ordered CdS0.5Se0.5 [P3m1, #156] by PET-OMat-S (machine-learned potential) => E_f -0.6 eV per atom
ordered Mg0.75Zn0.25O [C2/m, #12], -2.4% biaxial strain in the (001) plane by DFT-PBEsol (remark: doubtful) => hole effective mass (harmonic mean over directions) 1.473 m₀
chromium nitride (CrN) [I4/mmm, #139], -2.4% biaxial strain in the (100) plane by DFT-PBEsol (remark: doubtful) => DOS near EF (about ±0.4 eV) 0.653 states/eV per atom
SnTaS4 [P-6m2, #187] by r²SCAN+D3(BJ) => DOS near EF (about ±0.2 eV) 0.470 states/eV per atom